compound, case, functional, remark, result
OH-terminated m-HfO2(001) (7.6 bridging OH nm⁻²), "Cl atom (in Cl2Hf; bonded to Hf, and to Hf of the surface; accepting an H bond from O) of the adsorbed product of the step O-H* + O-HfCl3* → (O)2HfCl2* + HCl (earlier: HfCl4 binds at O-H and loses Cl as HCl), at a coverage of 0.95/nm²", r2SCAN ΔSCF on r2SCAN+rVV10 geometries, not checked against measurements; the product may have lower forms, core-level Cl 2p3/2 binding-energy shift (relative to Cl bonded to Hf in gaseous HfCl4) -2.05 eV; initial-state part of the Cl 2p3/2 shift (relative to Cl bonded to Hf in gaseous HfCl4) -0.86 eV; final-state (screening) part of the Cl 2p3/2 shift (relative to Cl bonded to Hf in gaseous HfCl4) -1.19 eV
pristine (010) facet of β-phase Ga2O3, "Cl atom (bonded to 2 Ga of the surface) of reacted TaCl5 (split into Cl4Ta (on Ga and O) and Cl (on Ga)), at a coverage of 0.73/nm²", PBEsol ΔSCF on r2SCAN+rVV10 geometries, "not checked against measurements; the surface is metastable, as it has a lower form; other products may be lower", "core-level Cl 2p3/2 binding-energy shift (relative to Cl bonded to Ta in gaseous TaCl5, a mean over 5 such atoms) -0.48 eV"
"AlN(10-10), with one F on each top Al and one H on each top N", "Cl atom (bonded to Al of the surface; accepting an H bond from N) of reacted SiH2Cl2 (split into ClFH2Si (with F from the slab, with no bond to the surface) and Cl (on Al)), at a coverage of 1.08/nm²", PBEsol ΔSCF on r2SCAN+rVV10 geometries, not checked against measurements; other products may be lower, core-level Cl 2p3/2 binding-energy shift (relative to Cl bonded to Si in gaseous SiH2Cl2) -1.26 eV
adsorbate-free Co(0001), "Cl atom (in Cl3Si; bonded to Si) of the adsorbed product of the step SiCl4 → SiCl3* + Cl*, at a coverage of 1.19/nm²", RPBE ΔSCF on r2SCAN+rVV10 geometries, not checked against measurements; the product may have lower forms, "core-level Cl 2p3/2 binding-energy shift (relative to Cl bonded to Si in gaseous SiCl4, after adding the adsorbate-free surface's work function) -2.92 eV"
clean GaN(10-10) surface, "Cl atom (in AlCl2; bonded to Al) of reacted AlCl3 (split into AlCl2 (on Ga and N) and Cl (on Ga)), at a coverage of 1.01/nm²", HSE06 ΔSCF on r2SCAN+rVV10 geometries, not checked against measurements; other products may be lower, core-level Cl 2p3/2 binding-energy shift (relative to Cl bonded to Al in gaseous AlCl3) -2.05 eV
adsorbate-free Mo(110), "Cl atom (in Cl4Ta; bonded to Ta, and to Mo of the surface; one of 2 alike) of the adsorbed product of the step TaCl5 → TaCl4* + Cl*, at a coverage of 0.89/nm²", RPBE ΔSCF on r2SCAN+rVV10 geometries, not checked against measurements; the product may have lower forms, "core-level Cl 2p3/2 binding-energy shift (relative to Cl bonded to Ta in gaseous TaCl5, a mean over 5 such atoms, after adding the adsorbate-free surface's work function) -2.30 eV"
"Si0.5Ge0.5(100) passivated with OH on the Si end and H on the Ge end of every dimer, switching sides from one dimer to the next in the row", "Cl atom (in Cl5Si2; bonded to Si; one of 5 alike) of the adsorbed product of the step O-H* + Si2Cl6 → O-Si(SiCl3)Cl2* + HCl (SiCl3 = trichlorosilyl), at a coverage of 0.82/nm²", r2SCAN ΔSCF on r2SCAN+rVV10 geometries, not checked against measurements; one random arrangement of the alloy; the product may have lower forms, core-level Cl 2p3/2 binding-energy shift (relative to Cl bonded to Si in gaseous Si2Cl6) -1.58 eV; initial-state part of the Cl 2p3/2 shift (relative to Cl bonded to Si in gaseous Si2Cl6) -0.37 eV; final-state (screening) part of the Cl 2p3/2 shift (relative to Cl bonded to Si in gaseous Si2Cl6) -1.21 eV